PBE0-D3(BJ)//ωB97X-D3(BJ) gives the product complex for the gas-phase ligand-exchange reaction HfF4 + SiCl(CH3)3 → HfClF3 + SiF(CH3)3 (singlet) (remark: not checked against measurements) an enthalpy change from the free reactants at 298 K of -72.5 kJ mol⁻¹.
RPBE at r2SCAN's lattice gives B on Si's site next to B on Si's site in 3C-SiC (space group F-43m) (3C polytype, charge -1, Cs symmetry) an average distance to 3 neighbouring C atoms from the defect B whose closest C is nearer of 1.681 Å and a length of the B-C bond (the defect's 4th shortest) of 1.688 Å.
PBEsol gives monoclinic HfO2, space group P21/c, doped with yttrium (6.25% of cation sites) and containing 1.56% compensating oxygen vacancies (clamped to the polar phase's (001) plane at 0% biaxial strain, in its own lowest orientation, one quasi-random Hf30Y2O63 cell) (remark: not checked against measurements) a total energy difference with respect to the Pca2_1 ferroelectric film of -42.8 meV per formula unit.
HSE06 on r2SCAN+rVV10 geometries gives tetragonal (P42/nmc) HfO2 with Ti on 12.5% of the cation sites (clamped to the polar phase's (111) plane at 0% biaxial strain, in its own lowest orientation, one quasi-random Hf28Ti4O64 cell) (remark: not checked against measurements; the tetragonal cell is distorted, and is tetragonal only on average) a top of the occupied states relative to that of the polar orthorhombic Pca2_1 film, anion-aligned of -0.13 eV and a conduction band edge relative to that of the polar Pca21 film, with levels aligned at the anions of 0.25 eV.
r2SCAN+rVV10 predicts that the reaction O-H* + SiCl4 → O-SiCl3* + HCl (first ligand exchange) on hydroxylated w-ZnO(0001) with 5.6 bridging OH nm⁻² (1.08 nm² cell) (remark: the polar slab has an unscreened field; the saddle covers only part of the step; charges from the smooth valence density) has a QTAIM charge on the reacting H atom at the transition state of 0.65 e, a QTAIM charge on the reacting Si atom at the transition state of 2.95 e and a QTAIM charge on the reacting Cl atom at the transition state of -0.73 e.
r2SCAN+rVV10 gives the ligand transfer O* + Hacnac → O-H* + acnac* (acnac = 4-iminopent-2-en-2-olate), which hands acnac to a top Mg atom (originally bonded to 5 O) on bare MgO(100) (1.41 nm² cell) (remark: not checked against measurements; the ligand ends on another atom) an energy barrier from the adsorbed state of 0.36 eV, a transition state energy with respect to the separated reactants of -0.79 eV, a backward reaction barrier of 0.10 eV and an overall activation energy, taken as the largest climb from any state to a later one of 0.36 eV.
optB88-vdW//rev-vdW-DF2 predicts that the surface reaction H2O2(ads) → 2 OH(ads) on Ir(111) with 1.9 preadsorbed Cp ligands per nm² (1.61 nm² cell) (remark: not checked against measurements; the layer has a lower arrangement that the search missed) has a reaction energy at infinite separation of the adsorbed species of -2.59 eV.
rev-vdW-DF2 on r2SCAN+rVV10 geometries gives the reaction Si-O + H2S → Si-SH + H-O of one molecule with one Si-O bond in Si28B6P4O75 glass (a borophosphosilicate with Si, B and P in the atomic proportions 14:3:2) (at one 1.62 Å bond picked for a low transition state, with the attacked Si bonded to 4 O, and the leaving O to 2 Si at an angle of 144° to the bond) (remark: barely checked against measurements; the glass is a bond-switching model; probably about 0.2 eV too low, to judge by coupled cluster on molecules) a transition-state energy relative to the gas-phase molecule and pristine glass of 1.03 eV and a ΔE‡ relative to the molecule's lowest minimum beside the bond of 1.31 eV.
r²SCAN gives interstitial vanadium diffusion in CNb (space group No. 225) a Q_Bader(V), lowest-energy state of 1.10 e, a μ(V) in the lowest-energy state of 0 μB, a defect relaxation volume in the ground state of 19.8 Å³, a shortest V-C distance in the lowest-energy state of 1.93 Å and a shortest V-Nb distance in the lowest-energy state of 2.36 Å.
LAK ΔSCF on r2SCAN geometries gives an In atom (neighbours O at 2.09, 2.10, 2.11, 2.24 and 2.42 Å; nearest metal Ga at 3.05 Å; 3.4 Å from the defect) at interstitial H (charge +1; as a hydroxyl; nearest metals Zn at 2.4 Å, Zn at 2.4 Å, Zn at 2.7 Å, In at 2.8 Å and Ga at 2.9 Å) in amorphous InGaZnO4 with a low mass density of 5.24 g cm⁻³ (remark: not checked against measurements; a learned potential made the glass; includes a lasting rearrangement of the glass; without the cell's charged background, about 0.2 eV higher per unit of positive charge) an In 3d core-level binding energy shift relative to the In average in the defect-free film of 0.32 eV.
G0W0@ωB97X-D3(BJ)//ωB97X-D3(BJ) gives gaseous GeCpCl3 (name: trichloro(cyclopentadienyl)germane) a vertical ionization energy from occupied level 13 (counted from the HOMO, degenerate levels as one) of 18.4 eV and a vertical ionization energy from occupied level 14 (counted from the HOMO, degenerate levels as one) of 18.9 eV.
rev-vdW-DF2 predicts that the reaction Ru(CH2CHCH2)2* + O* → Ru(CH2CHCH2)(CH2CHCH)* + OH* on the Ru(0001) surface (remark: a lower path, on which other bonds change too, may exist; the barrier may be far too high, as the path may not begin at the reactant's lowest pose) has a H–O distance in the transition state, forming bond of 1.21 Å and a zero-point energy correction to the forward activation energy of -0.10 eV.
optB86b-vdW on r2SCAN geometries gives In migration by the vacancy mechanism in NiAl (space group Pm-3m) (starting from In on Ni's site and a vacancy of Ni, whose lowest pair has In moved to Al's site) (remark: not checked against measurements; the host rearranges differently round the pair and the lone vacancy) an Eb(solute–vacancy), with Eb > 0 for attraction of 0.35 eV.
transition-state theory on HSE06-D3(BJ)//r2SCAN+rVV10 predicts that the ligand transfer F* + SiCl4 → Cl* + SiFCl3, which hands Cl to a top Li atom (originally bonded to 5 F) on LiF (100) (1.18 nm² cell) (remark: r2SCAN+rVV10 missed its lab check on barriers; a higher saddle may lie on the way; a lower path may exist; the saddle covers only a later part of the step) has a lg(r/s⁻¹) per free surface site at 150 °C, starting from the gas at a pressure of 1 Torr of -3.1, a lg(r/s⁻¹) per free surface site at 250 °C, starting from the gas at a pressure of 1 Torr of -2.3, a lg(r/s⁻¹) per free surface site at 350 °C, starting from the gas at a pressure of 1 Torr of -1.7, a log10 k (k in s⁻¹) at 150 °C, starting from the adsorbed state of 0.7, a log10 k (k in s⁻¹) at 250 °C, starting from the adsorbed state of 2.8 and a log10 k (k in s⁻¹) at 350 °C, starting from the adsorbed state of 4.3.
DD-r2SCAN gives a pair made of the hydrogen interstitial and a lithium dopant on a gallium site in monoclinic Ga2O3 (on the Ga site with 4 O neighbours at a mean 1.84 Å, net spin 2 μB at charge +1 and 1 μB at charge 0) a ΔQ (+1/0) of 2.40 amu^½ Å and a ΔR_max between charge states +1 and 0 of 0.20 Å.
PBEsol gives a cluster of 6 Ag atoms on Mo(110) precovered with 0.5 ML of O at threefold sites in a (2×1) pattern (lowest form found, unreacted with the surface) (remark: the same calculation in r2SCAN+rVV10 missed its lab check; a larger cell may hold a lower, longer shape; rests on an intact structure that is metastable against reacting with the surface) a fragmentation energy, N → 4 + 2 atoms, both fragments adsorbed of -0.10 eV.
r2SCAN ΔSCF gives a Ga atom (with a share of the trapped electrons; neighbours O at 1.91, 1.91 and 1.98 Å; nearest metal In at 2.68 Å; 2.96 Å from the defect) at interstitial H (charge -1; as a hydroxyl; nearest metals Ga at 2.4 Å, Zn at 2.4 Å, In at 2.7 Å, Ga at 3.0 Å and Ga at 3.0 Å) in amorphous In-Ga-Zn oxide (In:Ga:Zn = 1:3:2) (remark: not checked against measurements; a learned potential made the glass; metals trap two of the electrons, and in HSE06 such forms are almost never as stable as charge +1; without the cell's charged background, about 0.2 eV higher per unit of positive charge) a Ga 2p core-level binding energy shift relative to the Ga average in the defect-free film of -0.71 eV.
rev-vdW-DF2 predicts that Hf(NH2)F on Hf/N-terminated HfN(100) has a N-H bond length of the adsorbed species of 1.03 Å.
r2SCAN+rVV10 gives the etch step (*O)SiF3 + Cl2(g) → *OCl + SiClF3(g) (Cl2 breaking the last Si-O back bond; once the site has reacted with 3 HF) on bare α-quartz SiO2(0001), closed by siloxane bridges (1.44 nm² cell) a length of the newly formed O–Cl bond in the product of 1.69 Å.
PBEsol ΔSCF on r2SCAN geometries gives a pair made of the beryllium interstitial and a magnesium dopant on a gallium site in wurtzite GaN (charge +1, atom: Mg with 4 N at 1.95 to 2.11 Å and 1 Be at 2.26 Å, part of the defect) (remark: such values missed their lab check, which had only other elements; the frozen core may make Mg's shifts 10 to 20% too large) a Mg 2p BE shift referenced to the magnesium-on-gallium defect with charge -1 of 1.25 eV.
HISS gives interstitial H in amorphous In-Mg oxide (In:Mg = 5:1) (145-atom sample no. 1, Fermi level at the conduction band minimum, against ½H2) (remark: a learned potential made the glass; the activation energy is too high, to judge by measurements on In-Ga-Zn oxides) an E_form,min + E_mig (long-range), charge +1 of 0.29 eV.
r²SCAN predicts that a Zn atom (bonded to 4 O; to 3 O without the defect; 3.81 Å from the defect) at an O vacancy holding one H (charge +1; as H on metal; the missing O was bonded to 1 Ga and 3 Zn; nearest metals Ga at 1.9 Å, Zn at 2.0 Å, Zn at 2.5 Å, Zn at 2.6 Å and Zn at 3.5 Å) in gallium zinc oxide (amorphous, 1 Ga per 2 Zn) (remark: such values missed their lab check; a learned potential made the glass) has a ⁶⁷Zn quadrupole coupling constant (C_Q) of -19.9 MHz and a quadrupolar asymmetry of 0.86.
DD-PBE0 on HSE06 geometries gives B on C's site next to Mg on C's site in C (space group Fd-3m) (charge +1, spin 1, about C3v symmetry, nucleus: C with 4 C at 1.50 to 1.56 Å, 1.5 Å from the atom with the most spin, mean of 6 alike) a ¹³C isotropic hyperfine parameter a_iso of -5.30 MHz, a dipolar ¹³C hyperfine coupling constant T (A∥ = a_iso + 2T) of 1.49 MHz and a site spin magnetisation (Voronoi-cell integration) of 0.013 electrons.
rev-vdW-DF2 predicts that an ordered monolayer of the phosphonic acid C6H7O3P (R-PO(OH)2 → RPO3* + H2, R = phenyl) on bare Ta(110) surface (5.21 molecules per nm², 2 per cell) has an average number of molecule–surface bonds of 5 per molecule and a mean d(O_mol–Ta_surf) of 2.25 Å.
ωB97M-V/SMD//B3LYP-D4 predicts that Si-O bond breaking by acid hydrolysis (H3O⁺, aqueous) in the SiF3-OSiH3 cluster model of SiO2 (4 further explicit waters, etchant at 1 mol/L, associative path) (remark: this method missed its lab check; the change with temperature is unreliable; probably too high, as the hydronium must stay beside the bond) has a Gibbs free energy of activation ΔG‡ at 80 °C for the greatest climb from the reactants or any previously reached minimum of 66.2 kJ mol⁻¹, a log10 of the Eyring rate constant per bond (s⁻¹) at 80 °C and 1 M etchant of 3.1, a Gibbs free energy of activation ΔG‡ at 160 °C for the greatest climb from the reactants or any previously reached minimum of 81.4 kJ mol⁻¹ and a log10 of the Eyring rate constant per bond (s⁻¹) at 160 °C and 1 M etchant of 3.1.
LC-ωPBE-D3(BJ)/SMD//B3LYP-D4 gives the Si–N bond-breaking reaction between HF and Si(OH)3-NH2 (silicon nitride in the cluster approximation) under aqueous conditions (2 further explicit waters, etchant at 1 mol/L, associative path) (remark: this method missed its lab check) a ΔG of the reactant complex vs. separated reactants (25 °C) of 2.0 kJ mol⁻¹, a relative Gibbs energy of TS1 (Si-F formation, 25 °C, separated reactants taken as zero) of 21.2 kJ mol⁻¹, a free energy of the adduct intermediate relative to the isolated reactants at 25 °C of -43.0 kJ mol⁻¹, a Gibbs free energy of TS2 (Si–N bond cleavage) relative to the separated reactants at 25 °C of -16.2 kJ mol⁻¹ and a Gibbs free energy of the product complex relative to the separated reactants at 25 °C of -47.7 kJ mol⁻¹.
r2SCAN on r2SCAN+rVV10 geometries predicts that an F atom (in C4F5; bonded to C, and to Si of the surface) of reacted octafluorocyclobutane (split into C4F5 (on N and Si) and 3 × F (on Si)) on bare (0001) face of beta-Si3N4 (coverage 0.67 per nm²) (remark: the surface is metastable, as it has a lower form; other products may be lower) has a Bader effective charge of fluorine in the ground state of -0.71 e, a final-state Bader charge of F, including the core-hole charge of -0.03 e and a core-hole-induced increase in the adsorbate's Bader electron count (overestimates CT) of 0.19.
r2SCAN+rVV10//rev-vdW-DF2 gives the reaction Rh(EtCp)(chd)* + O* → Rh(chd)* + cyclo[C(CH2CH3)CH(O)CHCHCH]* on Rh(100) (chd: 1,3-cyclohexadiene) (remark: the same calculation in rev-vdW-DF2 missed its lab check; the path may rise further; only an estimate, as no saddle converged) a barrier height from the separately adsorbed reactants of 0.59 eV.
HSE06 at r2SCAN's lattice gives a pair made of a hafnium dopant on a lanthanum site and an aluminum dopant on a lanthanum site in hexagonal La2O3 (space group No. 164) (charge -1, C1 symmetry, local vibrational mode: the 2nd highest of 4 found about its light atoms) (remark: its lab check passed, but had no case like this) a harmonic wavenumber of 684 cm⁻¹.
PBEsol on HSE06 geometries gives a pair made of the hydrogen interstitial and a calcium dopant on an aluminum site in alpha-Al2O3 (charge +1, spin 1/2, about C1 symmetry, nucleus: Ca with 7 O at 2.08 to 2.89 Å and 1 H at 2.15 Å, part of the defect, 3.99 Å from the atom with the most spin) a calcium-43 NQCC of -5.40 MHz and a site spin magnetisation (Voronoi-cell integration) of 0.019 electrons.
ωB97M-V/SMD//B3LYP-D4 gives the reaction of HOCl with GeH4 in water to give HCl and GeH3(OH) (undissociated molecules at 1 mol/L in pure water, no explicit solvent) (remark: checked against only a few measurements) a ΔrG(25 °C) of -271.1 kJ mol⁻¹ and an electronic reaction energy of -277.3 kJ mol⁻¹.
r2SCAN with semicore states predicts that an O atom (bonded to 2 Ga and 2 Zn at 1.89 to 2.18 Å) in amorphous In-Ga-Zn oxide (In:Ga:Zn = 1:3:6) (defect-free, quenched sample 6) (remark: such values missed their lab check; a learned potential made the glass) has a ¹⁷O quadrupole coupling C_Q (eQV_zz/h) of -1.69 MHz.